Calculated properties

Ni1 Si1 (Pnma), iridium atoms randomly occupying nickel lattice sites, 3.1 per 100 lattice sites, or 6% of the Ni sites, atoms at rest, averaged over directions / r2SCAN + Kubo-Greenwood on PBEsol geometries (remark: over 15% unsure, as the sampled cells differ) / residual resistivity ρ_0 16.6 micro-ohm cm / residual resistivity per unit defect concentration 5.3 μΩ cm per % of sites
reaction Ru(tmm)(CO)2* → Ru(CO)2* + tmm* on Al/Ru-terminated RuAl(110), tmm: trimethylenemethane / harmonic transition-state theory on r2SCAN+rVV10//rev-vdW-DF2 (remark: the same calculation in rev-vdW-DF2 missed its lab check on barriers; the slab's lower magnetic state isn't used) / decadic logarithm of the forward rate coefficient in s⁻¹ at 200 °C 6.0 / decadic logarithm of the forward rate coefficient in s⁻¹ at 300 °C 7.4 / decadic logarithm of the forward rate coefficient in s⁻¹ at 400 °C 8.4 / log₁₀(k_−1/s⁻¹), reverse step, per site with θ = 1 for each reacting adsorbate, T = 300 °C 8.8
bare monoclinic HfO2(-111), one impact of a neutral 25 eV Ar atom, incident at 55° from the normal, on a line that passes 1.80 Å from Hf 1.2 Å below the top and 1.58 Å from O 0.4 Å below the top, slab at 0 K, depths below the host's highest atom, negative above it / r2SCAN molecular dynamics (remark: one trajectory, not a mean) / kinetic energy of the substrate at t = 188.1 fs 6.97 eV / kinetic energy of the substrate at t = 229.2 fs 7.68 eV
reaction Rh(acac)(cod)* → Rh(cyclo[CH2CH2CHCHCH2CHCHCH])(acac)* + H* on Rh(111) precovered with 7.6 O per nm², 1.57 nm² cell, acac: acetylacetonate, cod: 1,5-cyclooctadiene / rev-vdW-DF2 (remark: the layer has a lower arrangement that the search missed; the layer rearranges into a higher form than its reference, and a lower one may exist; the search may have missed a lower arrangement of the layer) / breaking C-H bond distance at the TS 1.59 angstrom / absolute value of the transition-state imaginary frequency, frozen slab 248 cm⁻¹ / total net Bader charge of the adsorbed species in the TS geometry 0.48 e / zero-point energy correction to the forward activation energy -0.20 eV
amorphous InGaZnO4 capped with amorphous HfO2, O atom (bonded to 3 Ga at 1.87 to 1.92 Å; 3.0 Å from the defect's centre; 4.6 Å into the amorphous InGaZnO4 from the other interface) at an O vacancy (charge +2; 6.5 Å into the amorphous InGaZnO4 from the interface) in a stack / r2SCAN ΔSCF on HSE06 geometries (remark: atoms' shifts narrowly missed their lab check; one small model of the interface) / core-level shift (CLS) of O 1s from its mean binding energy inside the pristine (defect-free) amorphous InGaZnO4 1.32 eV
gas-phase dissociative ionization e⁻ + CoCp(N2) → CoCp⁺ + N2 + 2 e⁻ / CCSD(T)//ωB97X-D3(BJ) (remark: not checked against measurements; some of this molecule's thresholds have a large triples correction) / thermodynamic threshold energy at 0 K 7.95 eV
amorphous indium gallium zinc oxide with an atomic ratio of In:Ga:Zn = 2:1:2, O atom (bonded to 1 In and 2 Ga; 2.92 Å from the defect) at an O vacancy (charge +2; the missing O was bonded to 2 In and 1 Zn; nearest metals In at 2.2 Å, In at 2.3 Å, Zn at 2.5 Å, Zn at 2.9 Å and Ga at 3.5 Å) / r²SCAN (remark: not checked against measurements; a learned potential made the glass; without the cell's charged background, about 0.2 eV higher per unit of positive charge; with the core hole its sign may differ) / initial-state O 1s binding energy relative to the average for oxygen in the defect-free film 0.69 eV / O 1s binding energy shift in the initial-state approximation, relative to the same atom without the defect 0.40 eV
ZrI3 on Al-terminated D0₂₃-ZrAl3(110) / rev-vdW-DF2 (remark: this method missed its lab check on binding energies) / Gibbs adsorption energy within the harmonic approximation at 200 °C and 10 Pa -2.03 eV / Gibbs adsorption energy within the harmonic approximation at 300 °C and 10 Pa -1.75 eV / Gibbs adsorption energy within the harmonic approximation at 400 °C and 10 Pa -1.48 eV
(2×1)-reconstructed Ge(100) surface with each dimer atom capped by a single H, band of the antisymmetric deformation of CH3 bonded to N (mixed with the antisymmetric deformation of CH3 bonded to C; 2 modes per cell) at the reacting site after the step Ge-H* + Hf(NEtMe)4 → Ge-NEtMe* + HfH(NEtMe)3, 1.3 nm² cell / rev-vdW-DF2 (remark: not checked against measurements; the product may have lower forms) / IR intensity per cell with the field normal to the surface 2.3 km/mol
Pca2₁ ZrO2 with Ge on 6.25% and Ti on 6.25% of the cation sites, stress-free, one quasi-random Zr28Ge2Ti2O64 cell, uniform polarization reversal with oxygen crossing the cation planes, through Pbcm / HSE06 on r2SCAN+rVV10 geometries (remark: the polar phase is strongly distorted) / calculated band gap (at the transition state) 4.75 eV
zinc blende SiGe, defect pair of a Si vacancy defect and a substitutional B impurity at the Si site, an ordered alloy, net spin 1 μB at charge -2 and 0 μB at charge -3 / HSE06 + one-dimensional multiphonon theory (remark: the spin is unsure; the same atoms are lower as another defect; the pair isn't bound at some charges; such values missed their lab check badly, and real capture can be far faster) / electron trapping cross-section at 300 K, direct multiphonon mechanism, trap charge -2 before capture 5.8e-18 cm² / electron trapping cross-section at 150 K, direct multiphonon mechanism, trap charge -2 before capture 7.2e-19 cm² / electron trapping cross-section at 450 K, direct multiphonon mechanism, trap charge -2 before capture 1.3e-17 cm² / C_n (300 K, direct multiphonon capture, defect charge q = -2 before capture) 1.2e-10 cm³/s / E_σ for electron capture near 300 K, initial charge state q = -2 0.06 eV
HfZrO4 (Pc), Ga on Hf's site next to W on Hf's site, polar orthorhombic phase, Hf and Zr in alternate (001) planes, charge -1, spin 1, about C1 symmetry, nucleus: O with 1 W at 2.05 Å, 1 Hf at 2.11 Å and 1 Zr at 2.15 Å, 2.05 Å from the atom with the most spin / HSE / p-projected spin magnetization within the atom's PAW sphere 0.017 electrons
SiO2 on the polar planes of SiC (4H polytype, model 3), Si atom (bonded to 1 H at 1.81 Å and 3 C at 1.84 to 1.86 Å; bonded to the added H; 5.9 Å into the 4H-SiC from the interface at the Si face (0001) of 4H-SiC) at interstitial H (charge +1; 4.5 Å into the 4H-SiC from the interface at the Si face (0001) of 4H-SiC) in a stack / HSE06 ΔSCF (remark: atoms' shifts narrowly missed their lab check; one small model of the interface; the frozen core made Si's shifts 12% too large in test molecules) / Si 2p BE shift vs. the same atom without the defect 1.11 eV
h-BN (P63/mmc), C on B's site next to a vacancy of B, at the measured lattice, charge 0, spin 1, about Cs symmetry, nucleus: B with 3 N at 1.40 to 1.45 Å, 1.4 Å from the atom with the most spin / HSE (remark: not fully relaxed) / C_Q(¹¹B) 3.50 MHz / η_EFG 0.17 / N↑ − N↓ in the atom's Voronoi cell 0.007 electrons / s-orbital spin population in the atom's PAW sphere -0.001 electrons / p-projected spin magnetization within the atom's PAW sphere -0.002 electrons
Al1 Ni1 (Pm-3m), rhenium atoms randomly occupying nickel lattice sites, 2.8 per 100 lattice sites, or 6% of the Ni sites, atoms at rest, averaged over directions / LDA + Kubo-Greenwood on PBEsol geometries / residual resistivity ρ_0 25.4 micro-ohm cm / residual resistivity per unit defect concentration 9.0 μΩ cm per % of sites
diffusion of the O vacancy along the (100) twin boundary in monoclinic ZrO2, charge 0 / DD-PBE0 (remark: the same calculation in r2SCAN missed its lab check; a carrier is delocalized, so it depends on the cell's size) / migration barrier along [010] 3.30 eV